Within HSE06 hybrid DFT, orthorhombic RhPSe [Pmn21] is found to have a calculated least direct gap of 1.57 eV and a calculated band gap with spin-orbit coupling of 0.51 eV.
orthorhombic CuLuBaS3 [Cmcm] was studied in r2SCAN meta-GGA, where its electron mass (along a) equals 0.34 m_e, its electron mass (along b) equals 0.81 m_e and its electron mass (along c) equals 0.92 m_e.